formula  symmetry  case  lab value  theory  remark  result
thallium selenate  No. 62  window: 700 1400  -  r²SCAN+rVV10  -  phonon frequency ω of the strongest Raman-active mode with 700 < ω < 1400 cm⁻¹ 812 1/cm; scattering efficiency S of the strongest band at Raman shifts from 700 to 1400 cm⁻¹ 452.3 10⁻⁹ per cm and steradian; total Raman scattering efficiency in the 700–1400 cm⁻¹ range (excluding LO modes) 988.7 10⁻⁹ per cm and steradian; Raman area ratio A_peak/A_total (strongest peak within 700–1400 cm⁻¹ over full spectrum) 32 %; highest zone-centre vibrational wavenumber excluding the longitudinal-optical (LO) shift 855 1/cm
zinc selenite  No. 14  window: 700 1400  -  PBEsol  -  phonon frequency ω of the strongest Raman-active mode with 700 < ω < 1400 cm⁻¹ 798 1/cm; scattering efficiency S of the strongest band at Raman shifts from 700 to 1400 cm⁻¹ 689.8 10⁻⁹ per cm and steradian; total Raman scattering efficiency in the 700–1400 cm⁻¹ range (excluding LO modes) 761.8 10⁻⁹ per cm and steradian; Raman area ratio A_peak/A_total (strongest peak within 700–1400 cm⁻¹ over full spectrum) 44 %; highest zone-centre vibrational wavenumber excluding the longitudinal-optical (LO) shift 807 1/cm
wolframite-type scandium tantalate  No. 13  window: 700 1400  -  PBEsol  -  phonon frequency ω of the strongest Raman-active mode with 700 < ω < 1400 cm⁻¹ 816 1/cm; scattering efficiency S of the strongest band at Raman shifts from 700 to 1400 cm⁻¹ 139.9 10⁻⁹ per cm and steradian; total Raman scattering efficiency in the 700–1400 cm⁻¹ range (excluding LO modes) 139.9 10⁻⁹ per cm and steradian; integrated intensity of the dominant Raman line in the 700 to 1400 cm⁻¹ window normalised to the sum over all lines above 50 cm⁻¹ (LO lines excluded) 10 %; highest zone-centre vibrational wavenumber excluding the longitudinal-optical (LO) shift 816 1/cm
K2ZnCH6  Pnma  -  -  r2SCAN  with a line 89% as strong at 744 cm⁻¹  phonon frequency ω of the strongest Raman-active mode with 700 < ω < 1400 cm⁻¹ 1238 1/cm
CsWO₃(OH)  No. 4  -  -  r2SCAN  with a line 84% as strong at 753 cm⁻¹  phonon frequency ω of the strongest Raman-active mode with 700 < ω < 1400 cm⁻¹ 908 1/cm
lithium tungstate  No. 14  window: 700 1400  -  r2SCAN  with a line 99% as strong at 759 cm⁻¹  phonon frequency ω of the strongest Raman-active mode with 700 < ω < 1400 cm⁻¹ 857 1/cm
zirconia  No. 60  window: 700 1400  ZrO2 (monoclinic, P21/c): highest zone-centre phonon = 757 cm⁻¹ (highest Raman-active mode, Raman spectroscopy)  vdW-DF3-opt2  -  phonon frequency ω of the strongest Raman-active mode with 700 < ω < 1400 cm⁻¹ 753 1/cm; highest zone-centre vibrational wavenumber excluding the longitudinal-optical (LO) shift 753 1/cm
SbAsO4  P21/m  window: 700 1400  -  PBEsol  -  phonon frequency ω of the strongest Raman-active mode with 700 < ω < 1400 cm⁻¹ 842 1/cm; scattering efficiency S of the strongest band at Raman shifts from 700 to 1400 cm⁻¹ 1444.2 10⁻⁹ per cm and steradian; total Raman scattering efficiency in the 700–1400 cm⁻¹ range (excluding LO modes) 1555.3 10⁻⁹ per cm and steradian; Raman area ratio A_peak/A_total (strongest peak within 700–1400 cm⁻¹ over full spectrum) 41 %; highest zone-centre vibrational wavenumber excluding the longitudinal-optical (LO) shift 850 1/cm
Ba₂CaSeO₆  No. 225  window: 700 1400  -  r2SCAN  -  phonon frequency ω of the strongest Raman-active mode with 700 < ω < 1400 cm⁻¹ 712 1/cm; scattering efficiency S of the strongest band at Raman shifts from 700 to 1400 cm⁻¹ 164.7 10⁻⁹ per cm and steradian; total Raman scattering efficiency in the 700–1400 cm⁻¹ range (excluding LO modes) 164.7 10⁻⁹ per cm and steradian; integrated intensity of the dominant Raman line in the 700 to 1400 cm⁻¹ window normalised to the sum over all lines above 50 cm⁻¹ (LO lines excluded) 49 %; highest zone-centre vibrational wavenumber excluding the longitudinal-optical (LO) shift 712 1/cm
Lu(H2PO2)3  R-3  window: 700 1400  -  PBEsol  -  phonon frequency ω of the strongest Raman-active mode with 700 < ω < 1400 cm⁻¹ 1057 1/cm; scattering efficiency S of the strongest band at Raman shifts from 700 to 1400 cm⁻¹ 98.0 10⁻⁹ per cm and steradian; total Raman scattering efficiency in the 700–1400 cm⁻¹ range (excluding LO modes) 293.9 10⁻⁹ per cm and steradian; Raman area ratio A_peak/A_total (strongest peak within 700–1400 cm⁻¹ over full spectrum) 11 %; highest zone-centre vibrational wavenumber excluding the longitudinal-optical (LO) shift 2389 1/cm